First-principles data

Ni2GaAl2 in P3m1, (11-20) surface, 6.0 Å film by DFT (LDA) (remark: doubtful) => N(E) within ~0.2 eV of E<sub>F</sub> 0.470 states/eV per atom
ZnO in P42/mnm, (100) surface, 8.3 Å film by r²SCAN+D3(BJ) => E<sub>vac</sub> − E<sub>CBM</sub> 4.15 eV; vs experimental value: ZnO (hexagonal, P63mc): electron affinity 4.57 eV
TiNbRu<sub>4</sub>Al<sub>2</sub> in P4/mmm, Ga<sub>Al</sub> (site 1 of 2), 1 out of 8 by r²SCAN+rVV10 => N(E) within ~0.4 eV of E<sub>F</sub> 0.610 states/eV per atom
B-tantalum pentoxide, N<sub>O</sub> (site 1 of 3), dopant: N, 10% by SCAN => computed widest gap in the density of states around E<sub>F</sub> 1.728 eV, computed HOMO-LUMO energy gap ΔE<sub>HL</sub> 0.624 eV; vs experimental value: undoped Ta2O5 (orthorhombic): band gap 4.1 eV
LiF<sub>2</sub>H in R-3m, Va<sub>F</sub><sup>0</sup>, (0001) biaxial strain ε = -2% (indexed on the ordered crystal's axes), 32 atoms per cell by PBE0@PBE (remark: doubtful) => computed widest gap in the density of states around E<sub>F</sub> 4.897 eV
zirconium cobalt hydride in Cmcm, (100)-oriented surface, t<sub>film</sub> = 5.3 Å by DFT-PBE => N(E) within ~0.2 eV of E<sub>F</sub> 0.430 states/eV per atom, degree of spin polarisation around E<sub>F</sub> 12.11 %, maximum spin magnetic moment on a single atom 0.996 μB
CdSiCS in P3m1 by RPBE+D3 (remark: doubtful: it includes the strain energy of another functional's geometry) => formation energy 0.01 eV atom⁻¹
rock-salt lanthanum monoselenide, I<sub>Se</sub>, 1 out of 16 by PET-OMat-S (machine-learned potential) => ΔE<sub>sub</sub> 2.00 eV
NiZnInSb in P3m1, (11-20)-oriented surface, t<sub>film</sub> = 4.2 Å by DFT-PBE => surface energy 0.71 J m⁻²
Mg4SnPbO8 in F-43m by PBEsol+D3(BJ) (remark: doubtful: it includes the strain energy of another functional's geometry) => E<sub>mix</sub> (ref. Mg<sub>2</sub>PbO<sub>4</sub> and Mg<sub>2</sub>SnO<sub>4</sub>, both Fd-3m) 3.367 meV atom⁻¹
Sc4In4AlGaN10 in Pm by PET-OMat-S (machine-learned potential) => compression modulus 179 GPa
Bi2InSbS2Te4, Pb substituting for Bi (site 2 of 2) in a sheet, 1 in 4 by DFT-PBE => electron work function 5.36 eV